* Bi6MnSe10 in #166, (0001) face, Se-terminated, with Bi, Se, Bi, Se, Se, Bi and Se beneath, from the bulk band edges: r2SCAN+rVV10 valence band maximum below the vacuum level 5.63 eV
* NiMnSe2 in P-3m1, (10-11) surface, ending in half a plane of Ni over Se: r²SCAN perpendicular relaxation of the outermost nickel atoms away from the slab's central plane -1.90 Å
* MnPt8 in I4/mmm, (110) surface, ending in 3 Pt over MnPt2: r²SCAN surface energy 1.98 J/m²
* CaZnSi in #194, (0001) face, terminated by a half-occupied layer of Ca, with ZnSi beneath: r²SCAN perpendicular relaxation of the outermost calcium atoms away from the slab's central plane -0.41 Å
* Ta2O5 (tantalum pentoxide) in #59, (1 0 0) face, Ta2O5-terminated, with Ta2O5 beneath, from the bulk band edges: HSE06 CBM depth below vacuum 3.82 eV [measured: Ta2O5 (phase not stated): electron affinity 3.3 eV]
* α-quartz SiO2 in P3221, Hf on Si's site next to N on O's site: HSE06 (remark: Hf_Si–N_O(+3) may not be converged) (2+/3+) defect level above the top of the valence band 0.24 eV, (2+/3+) defect level below the bottom of the conduction band 7.54 eV
* ordered Mg0.75Zn0.25O in #123, native Zn interstitial: r2SCAN with HSE06 band edges (remark: further charges may be stable) zero-phonon line energy E_ZPL for capture of a hole by the defect with charge +1 3.72 eV, relaxation energy E_rel (hole capture, initial charge +1) 0.85 eV, average phonon energy ⟨ħω⟩ for hole trapping at a defect of charge +1 74 meV, lower-bound estimate of the Huang–Rhys parameter S for hole trapping in charge state +1 11.5, classical activation energy for non-radiative capture of a hole by the defect with charge +1 2.43 eV, free-to-bound emission peak (radiative hole capture, initial q = +1) 2.87 eV
* YScO3 in P63/mmc, (10-10) surface, ending in ScO2 over Y2O2, from the bulk band edges: HSE06 valence band maximum below the vacuum level 6.45 eV
* La4N2Se3 in C2/c, Mn on La's site, site 8f at 0.16 0.42 0.57: r2SCAN+rVV10 with HSE06 band edges (remark: further charges may be stable) acceptor ionization energy (1−/0) 1.11 eV, (1−/0) defect level below the bottom of the conduction band 1.28 eV
* CuGa3As2Te2 in P-4m2, Te vacancy, in the growth that favours it most: r2SCAN+rVV10 with HSE06 band edges (remark: further charges may be stable) charge-state -1 formation energy (EF at the VB maximum) 2.82 eV, charge-state -2 formation energy (EF at the VB maximum) 3.02 eV
* YAlS3 in #62, (1 2 1) face, terminated by S (out of 3 S), with 2 S (out of 3 S) and S beneath, from the bulk band edges: r²SCAN valence band maximum below the vacuum level 6.22 eV
* PtS (platinum(II) sulfide) in #84, (0 0 1) face, terminated by a half-occupied layer of Pt, with 2 S beneath: r²SCAN calculated surface gap 0.15 eV